Within Stillinger-Weber (force field), orthorhombic Cd₃SSe₂ in Cmc2₁ is found to have a volume of 27 Å³ per atom.